## CoSn4 (space group P4/nbm, No. 125), +1% biaxial strain in the (001) plane
DFT-PBEsol results
volume: 22.0 Å³ per atom

## C7H3ClN2O2 (space group P-1), at 1.5 GPa
r2SCAN+D3(BJ)-ATM results
calculated band gap: 2.81 eV

## Hf4TaN4 (space group I4/m)
optB88-vdW results
volume: 12.5 Å³ per atom

## U4ReOsAl6 (space group P-3m1, No. 164), +1.5% uniaxial strain along [0001]
DFT-PBEsol results
density of states within about 0.4 eV of the Fermi level: 1.612 states/eV per atom
spin polarisation near the Fermi level: 40.32 %
largest spin moment on one atom: 1.803 μB
energy relative to the unstrained cell: 2.134 meV/atom
uniaxial stress, positive in tension: 2.710 GPa